Computed values

IrAl (space group Pm-3m), Rh migration by the vacancy mechanism, on Ir's site, paired with a vacancy of Ir | RPBE on r2SCAN geometries (remark: not checked against measurements; an upper bound; activation energies built on it missed their lab check) | migration barrier (in all three dimensions): 4.44 eV | top of the highest hop in which the guest moves (above the lowest guest-vacancy pair): 4.23 eV
gas-phase dissociative ionization e⁻ + InCl2(NMe2) → InCl2 + NMe2⁺ (rearranged) + 2 e⁻ | CCSD(T)//ωB97X-D3(BJ) (remark: not checked against measurements) | thermochemical threshold energy at 0 K: 8.22 eV
hydroxylated α-cristobalite SiO$_{2}$(101) (single silanols, 4.9 OH/nm²), band of the O-H stretch of weakly hydrogen-bonded OH bonded to Si (the lower in wavenumber of 2 such; 2 modes per cell) at the reacting site before the step O-SiMe3* + Sn(NMe2)4 → O-Sn(NMe2)3* + SiMe3(NMe2) (earlier: SiMe3(NMe2) binds at O-H and loses NMe2 as HNMe2), cell area 1.6 nm² | rev-vdW-DF2 (remark: not checked against measurements) | infrared intensity (per cell, field normal to the surface): 28 km/mol
4H-SiC, complex of a C antisite on the Si site and Mg incorporated on the Si sublattice (C$_{Si}$–Mg$_{Si}$), both on k sites of Si, spin moment 1 μB in charge state -1 and 0 μB in charge state -2 | HSE06 hybrid DFT (remark: from an extrapolated curve; such barriers missed their lab check, and real ones can be far lower) | classical capture barrier from the configuration-coordinate curves (hole capture at charge -2): 0.98 eV
bond cleavage in HCOOH* yielding HCOO* and H* on the (111) facet of Ir after preadsorption of 1.2 C5H4Et per nm², surface cell area 1.61 nm² | RPBE//rev-vdW-DF2 (remark: not checked against measurements) | reaction energy (each species adsorbed separately): -0.40 eV
protolytic elimination of HCl from GeClI$_{3}$ + HI to form GeI$_{4}$ in the gas phase | ωB97X-D3(BJ) | reaction entropy at 298 K and 1 bar: -17.4 J/(mol K) | zero-point contribution to the reaction enthalpy: 1.9 kJ/mol
CHOH* → HCO* + H*, Al/Cu-terminated θ-CuAl$_{2}$(101) | harmonic transition-state theory on RPBE//rev-vdW-DF2 (remark: the surface itself rearranges) | log10 of the backward rate constant in s⁻¹ (300 °C, per site at unit coverages): 3.7
β-Si3N4(0001) with 6.0 NH2 and 6.0 NH per nm², band of the twist of NH2 bonded to Hf and Si (mixed with the rock of NH2 bonded to Hf and Si; the lower in wavenumber of 2 such; one mode per cell) at the reacting site after the step N-H* + N-HfCl3* → (N)2HfCl2* + HCl (earlier: HfCl4 binds at N-H and loses Cl as HCl), 1.5 nm² cell | DFT (PBEsol) (remark: not checked against measurements; another conformer than in r2SCAN+rVV10; the product may have lower forms) | infrared intensity (per cell, field normal to the surface): 27 km/mol
amorphous mixed oxide of indium, gallium and zinc in the atomic proportions 1:1:2, Zn atom (bonded to 4 O; 2.52 Å from the defect) at an O vacancy holding two H (charge +2; as one H on metal and a hydroxyl; the missing O was bonded to 1 In, 1 Ga and 2 Zn; nearest metals Zn at 2.0 Å, Zn at 2.0 Å, In at 2.2 Å, Ga at 2.4 Å and Zn at 3.4 Å) | r2SCAN meta-GGA (remark: such values missed their lab check; a learned potential made the glass) | quadrupole coupling C_Q of ⁶⁷Zn: 17.4 MHz | field-gradient asymmetry η: 0.80
MgO (space group Fm-3m), interstitial O, net spin 0 μB at charge 0 and 1 μB at charge -1 | HSE06 hybrid DFT (remark: one charge is never the lowest (negative U); from an extrapolated curve; such values missed their lab check) | relaxation energy (charge -1, from the geometry of charge 0): 3.54 eV | Huang Rhys factor (charge -1, from the geometry of charge 0): 47
monoclinic HfO$_{2}$ (space group P2$_{1}$/c, No. 14), Hg incorporated on the Hf sublattice (Hg$_{Hf}$), charge -1, spin 1/2, about C1 symmetry, nucleus: Hf with 7 O at 2.05 to 2.26 Å, 2.08 Å from the atom with the most spin | HSE06 hybrid DFT | net spin on the atom (in its Voronoi cell): -0.005 electrons | net d spin on the atom (in its PAW sphere): -0.005 electrons
CH3CH2I adsorbed on Mo(110) precovered with 5.3 I per nm², 1.12 nm² cell | rev-vdW-DF2 | net Bader charge on the adsorbate: -0.02 e | work function change on adsorption: -0.49 eV | highest harmonic wavenumber of the adsorbate: 3068 cm-1
initially clean Al(110) surface with O at a coverage of 8.9 × 10¹⁴ cm⁻², recoil ejection of O from the surface, 0.90 nm² slab at 0 K, outermost O with 2 bonds to substrate Al, launched at 11.0 eV along the outward normal, single run | r2SCAN molecular dynamics | kinetic energy of the O along the normal (at 60.84 fs): 0.74 eV | kinetic energy of the O along the normal (at 79.02 fs): 0.52 eV
aqueous conversion of [Ti(H2PO4)(OH)(H2O)4]⁺ (octahedral, doublet, ligand bound by 1 phosphoryl O, protonated at phosphoryl O ×2) to [Ti(H2PO4)(OH)(H2O)3]⁺ (square pyramidal, doublet, ligand bound by 1 phosphoryl O, protonated at phosphoryl O ×2), balanced by liquid water; ligand, in any protonation state: phosphate | r2SCAN-D4/SMD//B3LYP-D4 with no outer waters (remark: not checked against measurements) | standard Gibbs energy change at 25 °C: 15.8 kJ/mol
Se-substitutional Si in freestanding ML 1T-ZrSe$_{2}$ | r2SCAN+rVV10 (remark: depends on the cell's size; a carrier spreads over the cell; a lower bound, as the guest's own compounds aren't counted; not checked against measurements) | formation energy when neutral (Zr-rich, with Si from diamond-structure Si): 2.14 eV | formation energy when neutral (Se-rich, with Si from diamond-structure Si): 4.39 eV
amorphous In-Zn oxide (In:Zn = 1:5), Zn atom (neighbours O at 1.91, 1.95 and 1.99 Å; H at 1.71 Å; nearest metal Zn at 2.82 Å; 1.71 Å from the defect) at an O vacancy holding two H (charge 0; as two H on metals; the missing O was bonded to 4 Zn; nearest metals Zn at 1.7 Å, Zn at 2.0 Å, Zn at 2.1 Å, Zn at 2.6 Å and In at 3.1 Å) | LAK on r2SCAN geometries (remark: such values missed their lab check; a learned potential made the glass) | quadrupole coupling C_Q of ⁶⁷Zn: 20.0 MHz | field-gradient asymmetry η: 0.59
vacuum-separated Hf$_{0.5}$Zr$_{0.5}$O$_{2}$ (001) slab containing 6 cation planes and constructed from the non-centrosymmetric orthorhombic structure (space group Pca2_1), H$_{2}$O coverage of 2 per 26 Å² on each side, polar axis along [001], Hf and Zr on alternating planes, faces identified by the as-cut polarization | r2SCAN+rVV10 (remark: this method missed its lab check; the film left that phase as it relaxed, and what it became depends on the search; rough, as the bare film leaves this phase) | energy change from the bare film (per H2O taken up, negative if favorable): -1.571 eV
NO adsorbed on Si/Ti-terminated C54-TiSi2(131) (axes a < b < c) | rev-vdW-DF2 (remark: this method missed its lab check) | adsorption energy (negative if bound): -3.75 eV | formation energy (against NH3(g), H2O(g) and H2(g)): 0.47 eV
amorphous form of In$_{2}$O$_{3}$, O atom (bonded to 4 In at 2.13 to 2.36 Å), defect-free quenched configuration #5 | LAK on r2SCAN geometries (remark: such values missed their lab check; a learned potential made the glass) | quadrupole coupling C_Q of ¹⁷O: 1.79 MHz
isolated Co atom dissolved in a-SiOₓ of composition x = 1.75, most stable site in each amorphous cell, cell-averaged | PBEsol on r2SCAN geometries (remark: not checked against measurements; the glass is a bond-switching model; charge or spin leaves the guest in some cells; inside a band) | transition level above valence band (+3/+2): -1.03 eV
MoO2Cl2 adsorbed on bare Ru(10-10), coverage 1.09 per nm², intact | vdW-DF2 (remark: at best metastable, as a reacted form is lower in r2SCAN+rVV10) | shortest bond from adsorbate Mo to surface Ru: 2.62 Å
underdense amorphous InGaZnO$_{4}$ of density 4.75 g/cm³, Zn atom (neighbours O at 1.96, 1.96 and 2.15 Å; H at 1.73 Å; nearest metal Zn at 2.63 Å; 1.73 Å from the defect) at an O vacancy with one H 4.3 Å away (charge +1; as H on metal; the missing O was bonded to 2 In and 1 Ga; the metals nearest to the vacant site are Ga at 1.9 Å, In at 2.4 Å, In at 2.9 Å, Zn at 3.3 Å and Zn at 4.0 Å) | r2SCAN ΔSCF (remark: not checked against measurements; a learned potential made the glass; without the cell's charged background, about 0.2 eV higher per unit of positive charge) | core-level Zn 2p binding-energy shift (relative to its element's mean in the defect-free film): 0.60 eV
beta-Ga$_{2}$O$_{3}$ (space group C2/m, No. 12), vanadium incorporated on the Ga sublattice, Ga site with O coordination number 6 and average bond distance 2.00 Å, supercell moment 1 μB for charge +1, 2 μB for charge 0 | r2SCAN meta-GGA (remark: such energies were too low in their lab check) | vertical emission energy if radiative (electron capture at charge +1): 0.24 eV | vertical photoionization energy (electron release from charge 0): 2.02 eV
Sc,V-codoped polar orthorhombic HfO$_{2}$ (Pca2₁) with 6.25% Sc and 6.25% V on the cation sites, 0 GPa, Hf$_{28}$Sc$_{2}$V$_{2}$O$_{64}$ quasirandom supercell, single configuration, single domain, 1-axis on the long axis, 3-axis on the polarization vector as defined from cubic fluorite | HSE06 hybrid DFT (remark: not checked against measurements) | piezoelectric constant e33: -1.78 C/m² | piezoelectric constant e31: -2.75 C/m² | piezoelectric constant e32: -1.86 C/m² | piezoelectric constant e15: -0.65 C/m² | piezoelectric constant e24: 0.36 C/m²
interstitial O near the interface of SiO2 on 4H-SiC(11-20), 0.8 Å into the amorphous SiO2 from interface 1, bonded to 2 Si at charge +1, bonded to 2 Si at charge -2 | HSE06 hybrid DFT (remark: one site in one model; the defect moves or rebonds away from this site) | net spin moment (charge state 0): 0.00 μB | length of the O atom's shortest bond, to Si (charge state 0): 1.573 Å | intrinsic atomic orbital (IAO) charge of the O atom (charge state 0): -0.91 e
zircon-type ZrSiO$_{4}$, N incorporated on the O sublattice (N$_{O}$), total spin moment of 1 μB in the +2 charge state and 0 μB in the +1 charge state, with a metastable structure in the +2 charge state | r2SCAN meta-GGA (remark: one charge is never the lowest (negative U); the same atoms are lower as another defect; the spin is unsure; from an extrapolated curve; such values missed their lab check) | relaxation energy (charge +2, from the geometry of charge +1): 1.08 eV | Huang Rhys factor (charge +2, from the geometry of charge +1): 21
the reaction RhCl(PF3)2* → Rh(PF3)2* + Cl* on Rh(111) precovered with 10.2 O per nm², 1.57 nm² cell | rev-vdW-DF2 (remark: the barrier may be too high, as the path starts above the reactants' lowest state) | Rh-Cl distance in the transition state (breaking bond): 3.50 Å | magnitude of the transition state's imaginary frequency (rigid slab): 39 cm-1 | net Bader charge on the adsorbate in the transition state: 0.12 e | zero-point correction to the forward barrier: -0.02 eV
near-interface Zn_Si in a-SiO$_{2}$/a-InGaZnO$_{4}$ (model 2), d = 5.7 Å from interface 2 into a-SiO$_{2}$, local coordination 4 × O | HSE06 hybrid DFT (remark: one site in one model; this method missed its lab check) | transition level above valence band of amorphous InGaZnO4 (-1/-2): 2.02 eV | transition level below conduction band of amorphous InGaZnO4 (-1/-2): 0.61 eV | transition level above valence band of amorphous SiO2 (-1/-2): 3.05 eV | transition level below conduction band of amorphous SiO2 (-1/-2): 4.42 eV
R3m-phase InGaZnO$_{4}$ doped on the Zn site at Sb/(Sb + Zn) = 25 at.% (3.1×10²¹ Sb atoms/cm³), crystal with Ga and Zn in separate layers, ordered array of neutral dopants, lattice fixed at undoped r2SCAN, site symmetry 1, no SOC | HSE06 on r2SCAN geometries (remark: not checked against measurements; the host is distorted throughout the cell; another form is close in energy, and other methods may prefer it; the valence band edge is ill-defined) | calculated mean energy of the Sb s level in the gap (above the valence band edge): 1.27 eV | calculated bottom of the Sb s level in the gap (above the valence band edge): 0.96 eV | calculated top of the Sb s level in the gap (above the valence band edge): 1.40 eV | filling of the Sb s level in the gap: 100 % | share on Sb of the Sb s level in the gap: 32 %
Hf$_{0.75}$Zr$_{0.25}$O$_{2}$:Ge (3.12 cat%) in the monoclinic P21/c phase, fully relaxed, single Hf$_{23}$Zr$_{8}$GeO$_{64}$ SQS | r2SCAN+rVV10 (remark: not checked against measurements) | shortest edge of the pseudocubic cell: 5.096 Å | middle edge of the pseudocubic cell: 5.167 Å | longest edge of the pseudocubic cell: 5.290 Å
amorphous oxide of In and Ga in the atomic ratio 2:1, O atom (neighbours Ga at 1.89 Å (which has 4 O), In at 2.25 Å (6 O), In at 2.26 Å (6 O), In at 2.36 Å (6 O)), defect-free quenched configuration #8 | LAK ΔSCF on r2SCAN geometries (remark: not checked against measurements; a learned potential made the glass) | core-level O 1s binding-energy shift (relative to its element's mean in the defect-free film): 0.03 eV
Ag diffusion along the Cu(111)/Ti(0001) coincidence interface, 4:3 lattice match, 30° rotation, strains of -0.6% and -0.6% in Ti | DFT (PBEsol) (remark: the same calculation in r2SCAN missed its lab check; an idealized interface) | activation energy including any defect formation (along [-101]): 1.46 eV | activation energy including any defect formation (along [1-21]): 1.46 eV